Calculated properties

BaSrInNbO6 (F-43m); r²SCAN; main component Vzz of the EFG tensor at Ba: 0.00 ×10²¹ V/m²; main component Vzz of the EFG tensor at Sr: 0.00 ×10²¹ V/m²; main component Vzz of the EFG tensor at In: 0.00 ×10²¹ V/m²; main component Vzz of the EFG tensor at Nb: 0.00 ×10²¹ V/m²; main component Vzz of the EFG tensor at O: 2.80 ×10²¹ V/m²; O quadrupolar asymmetry parameter ηQ: 0.40
Cu2InO4 (I41/a); HSE; max. abs. magnetic moment per Cu atom (within atomic spheres): 0.69 Bohr magnetons
triclinic K2PdS8O26 (#2); r²SCAN + SOC; r²SCAN bandgap including SOC: 2.03 eV
tetragonal TaNi2Pd (#139); r²SCAN; Re(ε) at 633 nm: 17; ε2 at 633 nm: 29